Formula & Symmetry & Case & Theory & Remark & Energy of substitution [eV] \\
\hline
ScNbAs (scandium niobium arsenide) & No. 129 & titanium-for-scandium substitution (Ti$_\text{Sc}$), 1 in 8 & GGA-PBEsol & - & 0.66 \\
ScSCl & Pmmn & Sn substituting for Sc, 1 in 8 & r²SCAN & doubtful: it includes the strain energy of another functional's geometry & 5.22 \\
FInS₄Sb₂ & - & As_Sb defect (5-fold site) in a sheet, 1 in 8 & HSE06 & - & 0.22 \\
Ag$_3$In$_4$Sn intermetallic & No. 156 & lead-for-indium substitution (Pb$_\text{In}$) (next to 3 Ag and 9 In), 1 in 16 & HSE06 & doubtful: it includes the strain energy of another functional's geometry & 0.25 \\
TaNbMo2S8 & Pmm2 & Bi substituting for Nb, 1 in 4 & r2SCAN+D3(BJ) & - & 4.83 \\
hexagonal B$_2$Mg & - & nickel-for-magnesium substitution (Ni$_\text{Mg}$), 1 in 8 & r2SCAN+rVV10 & doubtful: it includes the strain energy of another functional's geometry & 0.78 \\
Sn2Sb2STe4 & P-3m1 & Br substituting for Te (6-fold site), 1 in 16 & LDA & doubtful: it includes the strain energy of another functional's geometry & -0.36 \\
D022 VPt3 & I4/mmm & Au substituting for Pt (site 1 of 2), 1 in 24 & HSE06 & - & 0.44 \\
lenaite (AgFeS$_2$) & - & lead-for-silver substitution (Pb$_\text{Ag}$), 1 in 16 & TM & doubtful: it includes the strain energy of another functional's geometry & -0.35 \\
LaLuSc$_2$O$_6$ (lanthanum lutetium scandium oxide) & No. 44 & yttrium-for-scandium substitution (Y$_\text{Sc}$), 1 in 6 & GGA-PBEsol & - & 0.68 \\
ZnS (zinc sulfide) & No. 156 & tin-for-sulfur substitution (Sn$_\text{S}$) (site 8 of 8), 1 in 24 & LDA & doubtful: it includes the strain energy of another functional's geometry & 4.71 \\
Sc$_4$AuZn$_3$ intermetallic & No. 123 & lithium-for-zinc substitution (Li$_\text{Zn}$) (site 3 of 3), 1 in 12 & r²SCAN & - & 0.96 \\
In$_2$SSe$_3$Zn & No. 1 & iodine-for-selenium substitution (I$_\text{Se}$) (site 2 of 3), 1 in 15 & LDA & doubtful: it includes the strain energy of another functional's geometry & 0.86 \\
CaScBi$_2$ intermetallic & No. 166 & tin-for-bismuth substitution (Sn$_\text{Bi}$), 1 in 14 & r²SCAN & - & 0.28 \\
chalcopyrite AgAlTe$_2$ & - & lead-for-silver substitution (Pb$_\text{Ag}$), 1 in 8 & r²SCAN & - & 1.82 \\
chalcopyrite As$_2$GeMg & - & silver-for-magnesium substitution (Ag$_\text{Mg}$), 1 in 10 & HSE06 & doubtful: it includes the strain energy of another functional's geometry & 2.18 \\
BaSiP2O8 & C2/m & S substituting for O (4-fold site), 1 in 24 & vdW-DF-cx & doubtful: it includes the strain energy of another functional's geometry & 3.32 \\
ordered Ga$_{0.5}$Al$_{0.5}$P$_{0.5}$Sb$_{0.5}$ & No. 115 & sulfur-for-phosphorus substitution (S$_\text{P}$) (next to 4 Al), 1 in 8 & r²SCAN & - & 0.30 \\
VTaC2 & P3 & Mo substituting for Ta (site 3 of 3), 1 in 9 & r²SCAN & - & 0.60 \\
AlIn$_2$PSb$_2$ & No. 8 & silicon-for-aluminum substitution (Si$_\text{Al}$) (next to 2 P and 2 Sb), 1 in 6 & HSE06 & doubtful: it includes the strain energy of another functional's geometry & 1.88 \\
ZrCu2Zn10 & P-1 & Cd substituting for Zn (10-fold site), 1 in 20 & LDA & doubtful: it includes the strain energy of another functional's geometry & 1.02 \\
ScInS2 & P63/mmc & Te substituting for S, 1 in 16 & AM05 & doubtful: it includes the strain energy of another functional's geometry & 1.38 \\
S$_5$Se$_3$TaW$_3$ & No. 156 & niobium-for-tungsten substitution (Nb$_\text{W}$) (site 1 of 3), 1 in 9 & MACE-MPA-0 (machine-learned potential) & doubtful: it includes the strain energy of another functional's geometry & -0.84 \\
AlBLi$_2$S$_4$ & No. 82 & silicon-for-boron substitution (Si$_\text{B}$), 1 in 8 & HSE06 & - & 1.57 \\
Ba$_2$ZnO$_3$ (barium zinc oxide) & No. 15 & germanium-for-zinc substitution (Ge$_\text{Zn}$), 1 in 4 & GGA-PBEsol & - & 0.75 \\
HfPt$_4$In intermetallic & No. 11 & iron-for-platinum substitution (Fe$_\text{Pt}$) (next to 3 Hf, 1 In and 8 Pt), 1 in 16 & r²SCAN & - & 0.97 \\
Al$_4$AsGa$_2$Sb$_5$ & No. 156 & magnesium-for-aluminum substitution (Mg$_\text{Al}$) (site 2 of 4), 1 in 16 & GGA-PBEsol & - & 0.35 \\
Se$_4$Ta$_2$Te$_2$W & No. 156 & sulfur-for-tellurium substitution (S$_\text{Te}$) (site 1 of 2), 1 in 8 & r2SCAN+rVV10 & - & -1.35 \\
chalcopyrite AlLiTe$_2$ & - & zinc-for-aluminum substitution (Zn$_\text{Al}$), 1 in 10 & GGA-PBEsol & - & 1.27 \\
Zn3V2O8 & Cmce & W substituting for Zn (site 2 of 2), 1 in 6 & HSE06 & doubtful: it includes the strain energy of another functional's geometry & 1.09 \\
TiMo$_3$Se$_8$ (titanium molybdenum selenide) & No. 187 & iodine-for-selenium substitution (I$_\text{Se}$) (site 2 of 4), 1 in 24 & r²SCAN & doubtful: it includes the strain energy of another functional's geometry & 1.60 \\
CaLa$_3$Bi$_4$ intermetallic & No. 221 & strontium-for-lanthanum substitution (Sr$_\text{La}$), 1 in 12 & r²SCAN & - & 1.21 \\